Simulation summary

When a 2D form of VNb2Mo3S12 is calculated with r²SCAN, the mixing energy relative to isostructural MoVS4 and MoNbS4 sheets is 2.359 meV per atom.